Calculated properties

compound & system & method & remark & thermochemical reaction threshold ΔE(0 K) [eV] \\
\hline
the gas-phase dissociative electron attachment e⁻ + MoO2Cl → MoOCl + O⁻ & - & B2GP-PLYP-D3(BJ)//ωB97X-D3(BJ) & not checked against measurements & 5.11 \\
gas-phase electron-impact dissociative ionization e + RuF2 → RuF⁺ + F + 2e & - & CCSD(T)//ωB97X-D3(BJ) & not checked against measurements & 13.48 \\
gas-phase ion-pair formation e⁻ + SH(OMe) → S(OMe)⁺ + H⁻ + e⁻ & - & ωB97M-V//ωB97X-D3(BJ) & not checked against measurements & 11.39 \\
gas-phase dissociative electron attachment e⁻ + SiH2Et2 → SiHEt2 + H⁻ & - & PBE0-D3(BJ)//ωB97X-D3(BJ) & not checked against measurements & 3.17 \\
ionizing collision of an electron with a free MgBr(OH) molecule producing Mg(OH) + Br⁺ + 2e & - & CCSD(T)//ωB97X-D3(BJ) & not checked against measurements & 15.85 \\
GeF⁻ formation by electron attachment to gas-phase GeFCl with loss of a neutral chlorine atom & - & ωB97M-V//ωB97X-D3(BJ) & not checked against measurements & 3.32 \\
gas-phase dissociative ionization e⁻ + LaEtCl2 → LaEtCl⁺ + Cl + 2 e⁻ & - & r2SCAN-D4//ωB97X-D3(BJ) & not checked against measurements & 10.59 \\
electron-attachment-induced cleavage of vapor-phase AsH(OH) into neutral As(OH) and the atomic hydrogen anion & - & B2GP-PLYP-D3(BJ)//ωB97X-D3(BJ) & not checked against measurements & 2.22 \\
the gas-phase dissociative ionization e⁻ + BrF2 → BrF + F⁺ + 2 e⁻ & - & B2GP-PLYP-D3(BJ)//ωB97X-D3(BJ) & not checked against measurements & 18.63 \\
gas-phase dissociative ionization e⁻ + BBr3(thf) → BBr3⁺ + THF + 2 e⁻ & thf: tetrahydrofuran & PBE0-D3(BJ)//ωB97X-D3(BJ) & not checked against measurements & 10.99 \\
electron-attachment-induced cleavage of vapor-phase YOCl into neutral YO and the atomic chlorine anion & - & ωB97M-V//ωB97X-D3(BJ) & not checked against measurements & 1.20 \\
gas-phase electron-impact dissociative ionization e + HfF2(NH3) → HfF(NH3)⁺ + F + 2e & - & PBE0-D3(BJ)//ωB97X-D3(BJ) & not checked against measurements; the spin-orbit correction may lower a closed shell slightly too much & 12.44 \\
gas-phase ion-pair formation e⁻ + ZnMe(OSiH3) → Zn(OSiH3)⁻ + CH3⁺ + e⁻ & - & CCSD(T)//ωB97X-D3(BJ) & not checked against measurements & 11.06 \\
the gas-phase dissociative ionization e⁻ + WCl3(OH) → WCl2(OH) + Cl⁺ + 2 e⁻ & - & r2SCAN-D4//ωB97X-D3(BJ) & not checked against measurements & 16.93 \\
gas-phase dissociative electron attachment e⁻ + MoCpCl2 → MoCpCl⁻ + Cl & - & ωB97M-V//ωB97X-D3(BJ) & not checked against measurements & 2.98 \\
gas-phase dissociative electron attachment e⁻ + InMe3(OMe2) → InMe2(OMe2)⁻ (as loosely held pieces) + CH3 & - & B2GP-PLYP-D3(BJ)//ωB97X-D3(BJ) & not checked against measurements & 1.76 \\
the gas-phase dissociative ionization e⁻ + WF3Cl → WF2Cl + F⁺ + 2 e⁻ & - & CCSD(T)//ωB97X-D3(BJ) & not checked against measurements; a ground state's spin is unsure & 22.47 \\
gas-phase dissociative electron attachment e⁻ + Zr(OtBu)4 → Zr(OtBu)3⁻ + OtBu & - & ωB97M-V//ωB97X-D3(BJ) & not checked against measurements & 4.72 \\
gas-phase electron-impact dissociative ionization e + CHClBr2 → CClBr2⁺ + H + 2e & - & B2GP-PLYP-D3(BJ)//ωB97X-D3(BJ) & this method's mean absolute error is over its lab check's limit & 11.69 \\
YCl(SH)⁻ formation by electron attachment to gas-phase YCl2(SH) with loss of a neutral chlorine atom & - & B2GP-PLYP-D3(BJ)//ωB97X-D3(BJ) & not checked against measurements & 3.80 \\
gas-phase dissociative electron attachment e⁻ + GaCl(OMe) → GaCl⁻ + OCH3 & - & ωB97M-V//ωB97X-D3(BJ) & not checked against measurements & 1.18 \\
electron-attachment-induced cleavage of vapor-phase FeO(OH)2 into neutral Fe(OH)2 and the atomic oxygen anion & - & CCSD(T)//ωB97X-D3(BJ) & not checked against measurements; some of this molecule's thresholds have a large triples correction & 1.63 \\
gas-phase ion-pair formation e⁻ + SiMe3(OiPr) → SiMe3⁺ + OiPr⁻ + e⁻ & - & B2GP-PLYP-D3(BJ)//ωB97X-D3(BJ) & not checked against measurements & 9.51 \\
gas-phase ion-pair formation e⁻ + Al(EtCp) → Al⁺ + EtCp⁻ + e⁻ & - & B2GP-PLYP-D3(BJ)//ωB97X-D3(BJ) & not checked against measurements & 8.08 \\